DFT results

formula & system & theory & remark & result \\
\hline
polar o-phase (Pca21) ZrO2 (011) film with 8 layers of metal ions and vacuum on both sides & polar axis along c, 1 H2O adsorbed on each surface and 1 H⁺ transferred from the positive to the negative surface per 38 Å² cell & one-shot HSE06 on r²SCAN+rVV10 orbitals and geometries & this method missed its lab check; sensitive to the arrangement of H; the k-mesh can miss a band edge & ionisation energy (from the bulk band edge, polarization's positive face) 8.00 eV; ionisation energy (from the bulk band edge, polarization's negative face) 7.88 eV \\
polar o-phase (Pca21) Hf0.5Zr0.5O2 (100) film with 6 layers of metal ions and vacuum on both sides & P ∥ c, alternating Hf/Zr planes, 2×1 cell, clean & HSE06 on r²SCAN+rVV10 geometries & not checked against measurements; the k-mesh can miss a band edge & ionisation energy (polarization's positive face) 8.20 eV; ionisation energy (polarization's negative face) 8.97 eV; electron affinity (polarization's positive face) 3.10 eV; electron affinity (polarization's negative face) 3.87 eV; calculated band gap (counting any surface states) 5.1 eV \\
a free-standing (-111) film of 5 cation layers cut from monoclinic (P21/c) HfO2 & with 2 × (O replaced by 2 F) on each face per 44 Å² cell & r²SCAN+rVV10 & the same calculation in HSE06 missed its lab check; the k-mesh can miss a band edge & ionisation energy (from the bulk band edge, mean of both faces) 8.32 eV \\